crystal, system, functional, remark, leading-edge position of the O K-edge XAS at σ_abs = 0.25 Mb [eV], absorption-weighted mean photon energy ⟨E⟩ at the O K edge from 528 to 548 eV [eV], O K-edge NEXAFS peak position (1st of 4) [eV], O K-edge photoabsorption peak location (no. 2 of 4) [eV], O K-edge photoabsorption peak location (no. 3 of 4) [eV], position of the 4th of 4 absorption peaks at the O K edge [eV]
melt-quenched amorphous InGaZnO₄ (quench rate 270 K/ps), "O atom (neighbours Zn at 1.91 Å (which has 4 O), Zn at 1.92 Å (5 O), In at 2.03 Å (5 O)), quenched sample no. 3, free of defects, convolved with a 1 eV broadening function, energies calibrated on the observed peak of ZnO", r2SCAN with half a core hole, such values missed their lab check; a learned potential made the glass, 531.18, 538.85, 534.3, 537.1, 540.8, 543.1